Simulation summary

r2SCAN+rVV10 run on Ra2AcAg5S6 in C2/m finished: occupation n_4d per Ag atom = 9.8, mean energy of the filled silver 4d states measured from the valence band edge = -3.56 eV, occupation n_6d per Ac atom = 2.0, occupation n_5f per Ac atom = 0.5, mean energy of the filled actinium 5f states measured from the valence band edge = -2.42 eV, occupation n_3p per S atom = 5.0
r²SCAN run on Sr2TiPt4Ga3 in P-4m2 finished: occupation n_4p per Ga atom = 2.4, gallium 4p band centre (filled states only, Fermi level at zero) = -3.25 eV
r²SCAN run on Mo3Rh3Pt2 in Pmmm finished: occupation n_4d per Mo atom = 5.1, molybdenum 4d band centre (filled states only, Fermi level at zero) = -3.16 eV, occupation n_4d per Rh atom = 8.2, rhodium 4d band centre (filled states only, Fermi level at zero) = -3.25 eV, occupation n_5d per Pt atom = 8.8, platinum 5d band centre (filled states only, Fermi level at zero) = -4.46 eV
r2SCAN+rVV10 run on Y2AtCl2 in C2/m finished: occupation n_4d per Y atom = 1.8, mean energy of the filled yttrium 4d states measured from the valence band edge = -2.18 eV, occupation n_6p per At atom = 5.2, mean energy of the filled astatine 6p states measured from the valence band edge = -3.35 eV, occupation n_3p per Cl atom = 5.4, mean energy of the filled chlorine 3p states measured from the valence band edge = -5.93 eV
r²SCAN run on Pd6BiTe in P4/mmm finished: occupation n_5s per Te atom = 1.8, tellurium 5s band centre (filled states only, Fermi level at zero) = -12.30 eV, occupation n_5p per Te atom = 3.9, tellurium 5p band centre (filled states only, Fermi level at zero) = -4.94 eV
r2SCAN+rVV10 run on Cs2AgPdCl5 in P4/mmm finished: occupation n_3p per Cl atom = 5.6, mean energy of the filled chlorine 3p states measured from the valence band edge = -2.78 eV
r2SCAN+rVV10 run on Co2Te2BrCl in Pmm2 finished: occupation n_4p per Br atom = 5.4, bromine 4p band centre (filled states only, Fermi level at zero) = -3.01 eV, occupation n_3p per Cl atom = 5.5, chlorine 3p band centre (filled states only, Fermi level at zero) = -3.46 eV
r2SCAN+rVV10 run on Tb2SnI2 in R-3m finished: occupation n_5d per Tb atom = 2.0, mean energy of the filled terbium 5d states measured from the valence band edge = -2.61 eV, occupation n_5s per Sn atom = 1.4, mean energy of the filled tin 5s states measured from the valence band edge = -7.05 eV, occupation n_5p per Sn atom = 3.3, mean energy of the filled tin 5p states measured from the valence band edge = -1.40 eV
r2SCAN+rVV10 run on KCd4Sb3 in R-3m finished: occupation n_5p per Sb atom = 4.6, antimony 5p band centre (filled states only, Fermi level at zero) = -2.43 eV
r²SCAN run on YSc2S4 in Cmcm finished: occupation n_4d per Y atom = 1.8, occupation n_3d per Sc atom = 1.7, occupation n_3p per S atom = 4.8, sulfur 3p band centre (filled states only, Fermi level at zero) = -4.84 eV
r²SCAN run on CaRhSi in P21/c finished: occupation n_4d per Rh atom = 8.6, rhodium 4d band centre (filled states only, Fermi level at zero) = -2.61 eV, occupation n_3p per Si atom = 3.1, silicon 3p band centre (filled states only, Fermi level at zero) = -3.00 eV
r2SCAN+rVV10 run on C10H10Cl6CoN2 in P-1 finished: occupation n_2p per N atom = 2.8, mean energy of the filled nitrogen 2p states measured from the valence band edge = -7.55 eV, occupation n_1s per H atom = 0.6, mean energy of the filled hydrogen 1s states measured from the valence band edge = -7.24 eV, occupation n_3d per Co atom = 7.3, mean energy of the filled cobalt 3d states measured from the valence band edge = -2.09 eV